Calculated properties

Pt$_{7}$Pd (space group Fm$\bar{3}$m); PBEsol (remark: without LO-TO splitting); highest zone-center phonon frequency: 216 cm-1
LaAl$_{2}$Si$_{2}$ (space group P$\bar{3}$m1), +3% (0001) biaxial strain; PBEsol; volume: 22.0 Å³/atom
CdHgZn2Te4 (space group P-42m); HSE06; calculated band gap: 1.25 eV
ordered InP$_{0.6}$Sb$_{0.4}$ (space group R3m); PET-OMAD-S (machine-learned potential); elastic constant C44: 21.59 GPa; Poisson's ratio (Hill average): 0.308; Vickers hardness (empirical estimate): 3.507 GPa; longitudinal speed of sound in a polycrystal: 3.999 km/s; transverse speed of sound in a polycrystal: 2.105 km/s; elastic Debye temperature: 228.5 K
ScIrCoGa (space group F$\bar{4}$3m); PBEsol; bulk modulus: 188 GPa
Cd$_{3}$SnSe$_{4}$ (space group I$\bar{4}$2m), +1% strain applied along the [100] axis; r2SCAN (remark: without LO-TO splitting); highest zone-center phonon frequency: 174 cm-1
TiNb$_{2}$Mn$_{3}$ (space group P4/mmm), -1% strain applied along the [100] axis; r2SCAN; net magnetic moment: 0.07 μB/atom
Sr$_{2}$ScSbO$_{6}$ (space group C2/m); PBE0-1/3; calculated band gap: 7.51 eV
BaWF$_{6}$ (space group Fm$\bar{3}$m), -2% strain applied along the [001] axis; PBEsol (remark: doubtful: the average over energy may be far from the value at the Fermi level itself, and can even change the other way); density of states within about 0.2 eV of the Fermi level: 1.907 states/eV per atom
chalcopyrite MgSiAs$_{2}$, at 1 GPa; PBEsol; volume: 23.0 Å³/atom
MgCeSn (space group I4/mmm), +2% biaxial strain in the (100) plane; HSE06; volume: 28.8 Å³/atom
Cs$_{3}$Rb$_{2}$CuSb$_{2}$ (space group R$\bar{3}$m), sheared by +3% between the [0001] and [11$\bar{2}$0] axes; rev-vdW-DF2; energy relative to the unstrained cell: 0.520 meV/atom; shear stress: 0.130 GPa